Calculated properties

| crystal | space group | case | functional | remark | result |
|---|---|---|---|---|---|
| Nb₅TaN₆ | P6̄2m, no. 189 | +1.6% biaxial strain in the (0001) plane, other dimensions held | GGA-PBEsol | - | mean nearest-neighbour distance 2.206 angstrom; minimum distance from Ta to its nearest neighbors 2.199 angstrom; longest Ta bond length in the first coordination shell 2.199 angstrom |
| Al₂BiLaO₆ | R32, no. 155 | +3.38% shear strain between [1-100] and [0001] | GGA-PBEsol | doubtful: the cells may differ in a second way, such as a distortion that only some of them made, so their differences needn't come from the stated change | mean nearest-neighbour distance 1.998 angstrom |
| Ni₅Co₄Fe₂Mn | Pmmm, no. 47 | +3.6% uniaxial strain along [001], other dimensions held | GGA-PBEsol | - | mean nearest-neighbour distance 2.471 angstrom; minimum distance from Fe to its nearest neighbors 2.471 angstrom; longest Fe bond length in the first coordination shell 2.504 angstrom |
| Mo₅W₃ | C2/m, no. 12 | +6.75% shear strain between [001] and [010] | GGA-PBEsol | - | mean nearest-neighbour distance 2.669 angstrom; minimum distance from W to its nearest neighbors 2.670 angstrom; longest W bond length in the first coordination shell 2.772 angstrom |
| tungsten ditelluride | - | two-dimensional structure, +3% uniaxial strain in its plane, at right angles to a shortest lattice vector, other dimensions held | GGA-PBEsol | - | mean nearest-neighbour distance 2.731 angstrom; vertical distance between the top and bottom atoms 4.117 angstrom; minimum distance from W to its nearest neighbors 2.687 angstrom; longest W bond length in the first coordination shell 2.874 angstrom |
| barium tetrafluorostannate | P4/nmm, no. 129 | -2.4% biaxial strain in the (001) plane, other dimensions held | PBE+D3(BJ) | - | mean nearest-neighbour distance 2.331 angstrom; minimum distance from Sn to its nearest neighbors 2.116 angstrom; longest Sn bond length in the first coordination shell 2.249 angstrom |
| Mo₃TaTi₂ | Cmmm, no. 65 | +2% biaxial strain in the (001) plane, other dimensions held | GGA-PBEsol | - | mean nearest-neighbour distance 2.686 angstrom; minimum distance from Mo to its nearest neighbors 2.660 angstrom; longest Mo bond length in the first coordination shell 3.240 angstrom |
| strontium plumbate | I4/mcm, no. 140 | on the lattice of BaPbO3 | r²SCAN | - | mean nearest-neighbour distance 2.290 angstrom; average of the 8 shortest interatomic distances from the Sr site 2.840 angstrom |
| SnGe₂O₆ | C2/c, no. 15 | +1% biaxial strain in the (001) plane, other dimensions held | GGA-PBEsol | - | mean nearest-neighbour distance 1.784 angstrom; minimum distance from Sn to its nearest neighbors 1.995 angstrom; longest Sn bond length in the first coordination shell 2.157 angstrom |
| AlRu₂Mn | I4/mmm, no. 139 | on the lattice of MnFe2Al | GGA-PBEsol | - | mean nearest-neighbour distance 2.423 angstrom; average of the 8 shortest interatomic distances from the Ru site 2.423 angstrom |
| TaSeS | - | two-dimensional structure | GGA-PBE | - | mean nearest-neighbour distance 2.523 angstrom; vertical distance between the top and bottom atoms 3.484 angstrom; cell parameter a 5.888 angstrom; average of the 6 shortest interatomic distances from the Ta site 2.549 angstrom |
| HfSTe | - | two-dimensional structure, on the lattice of ReSTe | GGA-PBE | - | mean nearest-neighbour distance 2.626 angstrom; vertical distance between the top and bottom atoms 3.866 angstrom; average of the 3 shortest interatomic distances from the Hf site 2.460 angstrom |
| PtPdSe2S2 | - | sheet, +1.5% uniaxial strain along a shortest lattice vector, other dimensions held | GGA-PBE | - | mean nearest-neighbour distance 2.307 angstrom; vertical distance between the top and bottom atoms 1.358 angstrom; minimum distance from Pt to its nearest neighbors 2.322 angstrom; longest Pt bond length in the first coordination shell 2.462 angstrom |
| Mn2S2Se | - | sheet, on the lattice of Ti2S2Se | GGA-PBE | - | mean nearest-neighbour distance 2.317 angstrom; vertical distance between the top and bottom atoms 6.412 angstrom; average of the 4 shortest interatomic distances from the Mn site 2.319 angstrom |
| TiMo | C2/m | +2.25% uniaxial strain along [001], other dimensions held | LDA | - | mean nearest-neighbour distance 2.647 angstrom; minimum distance from Ti to its nearest neighbors 2.636 angstrom; longest Ti bond length in the first coordination shell 3.415 angstrom |
| CoNbTe₂ | - | two-dimensional structure, +2% biaxial strain in its plane | GGA-PBEsol | - | mean nearest-neighbour distance 2.530 angstrom; vertical distance between the top and bottom atoms 4.603 angstrom; minimum distance from Co to its nearest neighbors 2.463 angstrom; longest Co bond length in the first coordination shell 2.906 angstrom |
| Sb₂GaP₂As | P3m1, no. 156 | on the lattice of In2GaP2As | GGA-PBE | - | mean nearest-neighbour distance 2.456 angstrom; average of the 4 shortest interatomic distances from the Sb site 2.622 angstrom |
| Cs2AuInBr6 | Fm-3m | on the lattice of Cs2AgInBr6 | GGA-PBE | - | mean nearest-neighbour distance 3.030 angstrom; average of the 6 shortest interatomic distances from the Au site 2.811 angstrom |
| Al2PAs | P-4m2 | +2% uniaxial strain along [110], other dimensions held | GGA-PBEsol | - | mean nearest-neighbour distance 2.423 angstrom; minimum distance from P to its nearest neighbors 2.400 angstrom; longest P bond length in the first coordination shell 2.401 angstrom |
| V₂TiHfO₈ | Pm, no. 6 | -3% biaxial strain in the (001) plane, other dimensions held | GGA-PBEsol | - | mean nearest-neighbour distance 1.819 angstrom; minimum distance from Hf to its nearest neighbors 1.918 angstrom; longest Hf bond length in the first coordination shell 2.094 angstrom |
| Nb₂SrPbO₆ | P4/mmm, no. 123 | +2.4% biaxial strain in the (001) plane, other dimensions held | r²SCAN | - | mean nearest-neighbour distance 2.216 angstrom; minimum distance from Pb to its nearest neighbors 2.927 angstrom; longest Pb bond length in the first coordination shell 2.928 angstrom |
| SiSn | R-3m | +2% biaxial strain in the (11-20) plane, other dimensions held | GGA-PBEsol | - | mean nearest-neighbour distance 2.499 angstrom; minimum distance from Si to its nearest neighbors 2.374 angstrom; longest Si bond length in the first coordination shell 2.640 angstrom |
| VTiZrSi₃ | Amm2, no. 38 | +0.75% shear strain between [001] and [010] | r²SCAN | - | mean nearest-neighbour distance 2.618 angstrom; minimum distance from Zr to its nearest neighbors 2.762 angstrom; longest Zr bond length in the first coordination shell 2.887 angstrom |
| Bi₄S₃Se₃ | - | two-dimensional structure | GGA-PBE | - | mean nearest-neighbour distance 2.724 angstrom; vertical distance between the top and bottom atoms 5.975 angstrom; cell parameter a 4.104 angstrom; unit-cell edge length b 10.31 angstrom; mean first-shell distance ⟨R⟩ for the Bi site 2.792 angstrom |